{"formula": "reaction Ru(dmpd)2* → Ru(CH3C(CH)CHC(CH2)CH3)(dmpd)* + H* on Ru(0001) precovered with 3.8 NH per nm²", "case": "1.59 nm² cell, dmpd: 2,4-dimethylpentadienyl", "xc": "harmonic transition-state theory on r2SCAN+rVV10//rev-vdW-DF2", "remark": "the same calculation in rev-vdW-DF2 missed its lab check on clean surfaces' barriers; the barrier may be too low, as DFT didn't follow the whole path; any barrier to entering the layer is left out; may be too fast, as any rise to the separated fragments isn't counted", "decadic logarithm of the reactive sticking coefficient at 300 °C in the absence of blocking by the layer": 0.0}
{"formula": "the reaction NH3* → NH2* + H* on Mo(110) precovered with 10.7 F per nm²", "case": "1.12 nm² cell", "xc": "harmonic transition-state theory on optB88-vdW//rev-vdW-DF2", "remark": "the same calculation in rev-vdW-DF2 missed its lab check on clean surfaces' barriers; the layer has a lower arrangement that the search missed; the barrier may be too high, as the path starts above the reactants' lowest state; any barrier to entering the layer is left out", "decadic logarithm of the reactive sticking coefficient at 300 °C in the absence of blocking by the layer": -0.5}
{"formula": "the reaction SiCl2* → SiCl* + Cl* on Rh(111) precovered with 7.9 CO per nm²", "case": "1.01 nm² cell", "xc": "harmonic transition-state theory on rev-vdW-DF2", "remark": "this method missed its lab check on clean surfaces' barriers; any barrier to entering the layer is left out", "decadic logarithm of the reactive sticking coefficient at 300 °C in the absence of blocking by the layer": 0.0}
{"formula": "reaction Al(CH3CH(CH2)CH3)3* → Al(CH3CH(CH2)CH3)2* + CH3CH(CH2)CH3* on Al-terminated θ-CuAl2(001) precovered with 1.6 CH3CH(CH2)CH3 per nm²", "case": "1.83 nm² cell", "xc": "harmonic transition-state theory on r2SCAN+rVV10//rev-vdW-DF2", "remark": "the same calculation in rev-vdW-DF2 missed its lab check on clean surfaces' barriers; counts from the reactant's rearranged layer; the top may be too high, as its layer is in a higher form than the reactant's; no saddle, as the path falls straight to the products; may be too fast, as any rise to the separated fragments isn't counted", "decadic logarithm of the reactive sticking coefficient at 300 °C in the absence of blocking by the layer": 0.0}
{"formula": "reaction Ir(acac)3* → Ir(acac)2* + acac* on Ir(111) precovered with 3.7 NH per nm²", "case": "1.61 nm² cell, acac: acetylacetonate", "xc": "harmonic transition-state theory on RPBE//rev-vdW-DF2", "remark": "the search may have missed a lower arrangement of the layer; may be too fast, as any rise to the separated fragments isn't counted", "decadic logarithm of the reactive sticking coefficient at 300 °C in the absence of blocking by the layer": -49.2}
{"formula": "the reaction MoF6* → MoF5* + F* on Si-terminated tetragonal MoSi2(112) precovered with 16.9 Si per nm²", "case": "1.24 nm² cell", "xc": "harmonic transition-state theory on RPBE//rev-vdW-DF2", "remark": "the layer has a lower arrangement that the search missed; the surface itself rearranges; counts from the reactant's rearranged layer; only an estimate, as no saddle converged; further bonds break past the saddle", "log10 of the reaction probability per incident gas molecule at 300 °C": 0.0}